First-principles data

a-HfO2 on a-Al2O3, Hf atom (bonded to 6 O at 1.95 to 2.29 Å; 2.4 Å from the defect's centre; 3.5 Å into the amorphous HfO2 from the interface) at an O vacancy (charge +2; 5.1 Å into the amorphous HfO2 from the interface) in a stack
functional: PBEsol ΔSCF on HSE06 geometries
remark: atoms' shifts narrowly missed their lab check; one small model of the interface; includes a wider rearrangement of the stack; the frozen core made Hf's shifts 21% too large in test molecules
Hf 4f CLS vs. the same atom with the defect absent: 0.46 eV
Hf 4f binding-energy shift excluding final-state screening, vs. the same atom with no defect: 0.44 eV
final-state component of the Hf 4f CLS vs. the same atom in the defect-free cell: 0.02 eV

monoclinic HfO2, Mg(Hf)–S(O) center, charge +2, on the O site with 3 Hf at 2.04 to 2.14 Å, atom: Hf with 6 O at 2.02 to 2.24 Å and 1 S at 2.64 Å, 2.3 Å from the defect
functional: HSE06 ΔSCF on r2SCAN geometries
remark: such values missed their lab check, which had only other elements; the frozen core may make Hf's shifts 10 to 20% too large
Hf 4f core-level shift (CLS) referenced to the ideal bulk crystal: 0.50 eV

HfZrO4 (Pc), La on Hf's site next to N on O's site, polar orthorhombic phase, Hf and Zr in alternate (001) planes, charge +2, on the O site with 2 Hf at 2.12 to 2.24 Å and 2 Zr at 2.15 to 2.26 Å, atom: Hf with 7 O at 1.96 to 2.80 Å and 1 N at 2.13 Å, 2.1 Å from the defect
functional: PBEsol ΔSCF on r2SCAN geometries
remark: such values missed their lab check, which had only other elements; the frozen core may make Hf's shifts 10 to 20% too large
Hf 4f core-level shift (CLS) referenced to the ideal bulk crystal: 0.01 eV

HfO2/SiO2 on Si(110), Hf atom (bonded to 6 O at 1.86 to 2.57 Å; 2.5 Å from the defect's centre; 2.2 Å into the amorphous HfO2 from the SiO2/HfO2 interface nearest the channel's lower face) at interstitial H (charge +1; 1.2 Å into the amorphous HfO2 from the SiO2/HfO2 interface nearest the channel's lower face) in a stack
functional: HSE06 ΔSCF
remark: atoms' shifts narrowly missed their lab check; one small model of the interface; a final state kept from drawing electrons into an empty level; the frozen core made Hf's shifts 21% too large in test molecules
Hf 4f core-electron binding energy shift (ΔCEBE), zeroed at the interior average of the amorphous HfO2 film without the defect: 0.17 eV

HfO4Si (I4_1/amd), La(Hf)–V(O) center, charge -1, atom: Hf with 7 O at 2.07 to 2.26 Å, 2.3 Å from the defect
functional: r2SCAN ΔSCF
remark: such values missed their lab check, which had only other elements; the frozen core may make Hf's shifts 10 to 20% too large
Hf 4f core-level shift (CLS) referenced to the ideal bulk crystal: -0.66 eV
Hf 4f BE shift due to initial-state effects, relative to the perfect lattice: -0.37 eV
screening contribution to the Hf 4f binding-energy shift with respect to the pristine crystal: -0.29 eV

amorphous HfO2 on monolayer WSe2, Hf atom (bonded to 7 O at 2.02 to 2.29 Å; 2.1 Å from the defect's centre; 2.3 Å into the amorphous HfO2 from the interface) at an O dangling bond (backed by one Hf) (charge +1; 0.3 Å into the amorphous HfO2 from the interface) in a stack
functional: HSE06 ΔSCF on HSE06+D3(BJ) geometries
remark: atoms' shifts narrowly missed their lab check; one small model of the interface; includes a wider rearrangement of the stack; atoms move off their sites; the frozen core made Hf's shifts 21% too large in test molecules
Hf 4f core-electron binding energy shift (ΔCEBE), zeroed at the interior average of the amorphous HfO2 film without the defect: 0.61 eV

HfO2/Si(001), Hf atom (bonded to 5 O at 1.99 to 2.24 Å; 2.1 Å from the defect's centre; 3.0 Å into the amorphous HfO2 from the interface) at an O vacancy (charge 0; 3.2 Å into the amorphous HfO2 from the interface) in a stack
functional: HSE06 ΔSCF
remark: atoms' shifts narrowly missed their lab check; one small model of the interface; the frozen core made Hf's shifts 21% too large in test molecules
Hf 4f CLS vs. the same atom with the defect absent: -0.72 eV